Simulation summary

According to GGA-PBEsol, a rhodium substitutional on nickel (RhNi) (next to 7 Al, 1 Cu and 6 Ni) in Al5CuNi6 (C2/m) (substituted fraction x = 1/12) has a density of states within about 0.4 eV of the Fermi level of 0.518 states/eV per atom. According to MACE-MPA-0+D3(BJ) (machine-learned potential), Sc4In3N7 (R3) has a bulk modulus of 191 GPa. According to GGA-PBEsol, a gallium substitutional on tin (GaSn) (site 2 of 3) in Cu3La2PdSn4 (C222) (substituted fraction x = 1/12) has a substitution energy of -0.01 eV. According to GGA-PBEsol, Pb substituting for Al in TiMnFeAl (F-43m) (1 in 8) has a density of states within about 0.4 eV of the Fermi level of 0.856 states/eV per atom, a spin polarisation near the Fermi level of -75.27 %, a net spin moment of the cell of 14.74 μB and a largest spin moment on one atom of 1.517 μB. At the r²SCAN level, a zirconium substitutional on vanadium (Zr_V) in HfO7V2 (Pa-3) (substituted fraction x = 1/8) shows a lattice constant a of 8.933 Å, a mean distance from the doped site to its 4 nearest neighbours of 1.940 Å and a change in volume per atom of 2.043 %. At the r²SCAN level, neutral interstitial nitrogen (N_i) in LaN2Rh2Sr (P-4m2) (periodic cell with 24 atoms) shows a density of states within about 0.4 eV of the Fermi level of 0.439 states/eV per atom. At the HISS level, a neutral aluminum-site vacancy (VAl) in Al2N6Sc3Y (P2/m) (periodic cell with 24 atoms) (remark: doubtful) shows a calculated widest gap near the Fermi level of 0.762 eV. At the LDA+U level, O2Pa (Fm-3m) shows a density of states within about 0.4 eV of the Fermi level of 0.999 states/eV per atom. According to r²SCAN+rVV10, neutral antisite ruthenium on the gallium sublattice (RuGa) in CoGa2Ru (Fm-3m) (32-atom cell, μ_i = μ_i(pure element)) (remark: doubtful) has a formation energy of 1.19 eV. At the r²SCAN level, CuSc3 (Immm) shows a lattice constant a of 3.372 Å, a lattice constant b of 4.827 Å, a lattice constant c of 10.22 Å, a density of 3.960 g/cm³, a mean distance to the nearest neighbour of 2.770 Å and a shortest distance between two atoms of 2.712 Å. At the HSE06 level, Al3Si2Y2(001) (C2/m) (12.9 Å thick film) shows a density of states within about 0.2 eV of the Fermi level of 0.316 states/eV per atom. At the optPBE-vdW level, GeMgSr(100) (Pnma) (7.8 Å thick film) shows a calculated band gap of 0.00 eV.